First-principles data

Within rev-vdW-DF2 with spin-orbit coupling, a 5-layer stack of BN in Ab Ca Ac Ca Ab stacking (sites labeled bottom to top, uppercase for anions and lowercase for cations) (remark: not checked against measurements) is found to have a M-point conduction-band minimum (CBM) measured from the upper-surface vacuum level of -1.652 eV, a CBM weight on layer 1 from the bottom of 7 %, a CBM weight on layer 2 from the bottom of 24 %, a CBM weight on layer 3 from the bottom of 38 %, a CBM weight on layer 4 from the bottom of 24 % and a CBM weight on layer 5 from the bottom of 7 %. Within r2SCAN+rVV10, a 5-layer stack of WS2 in AbA BaB CbC BcB CbC stacking (sites labeled bottom to top, uppercase for anions and lowercase for cations) (remark: not checked against measurements) is found to have a CBM energy at 0.53 of the distance from Γ to K, referenced to the top-surface vacuum level of -4.078 eV, a CBM weight on layer 1 from the bottom of 4 %, a CBM weight on layer 2 from the bottom of 13 %, a CBM weight on layer 3 from the bottom of 33 %, a CBM weight on layer 4 from the bottom of 36 % and a CBM weight on layer 5 from the bottom of 14 %.